Computed values

t-hafnium dioxide, uniaxially strained by -0.8% along [110]; hybrid DFT (HSE06) (remark: doubtful); m_h* (harmonic average over directions): 1.158 m_0
monoclinic CoCu₅Pt [Cm, No. 8], +2% biaxial strain parallel to (001); vdW-DF-cx; density of states within about 0.2 eV of the Fermi energy: 0.723 states/eV per atom; spin polarisation near the Fermi level: -55.68 %; maximum local spin moment: 1.564 μ_B